We ran r²SCAN+D3(BJ)-ATM on RhClI2 (space group C2/m) (remark: doubtful) and found that its static k value is 7.4.
When BeO2 (space group Pa-3) (ε_biax = +1% in the (001) plane) is calculated with DFT (r2SCAN), the static k value is 16.8.
We ran DFT (r2SCAN) on ilmenite-type ZnTiO3 (space group R-3) (+2.4% biaxial strain in the (0001) plane) and found that its static k value is 29.3. In the lab, unstrained ZnTiO3 (R-3) shows a static permittivity of 21 (ceramic, microwave frequency).
When BeCdSe2 (space group Cm) (ε_biax = -1.5% in the (010) plane) is calculated with DFT (r2SCAN), the static k value is 9.3.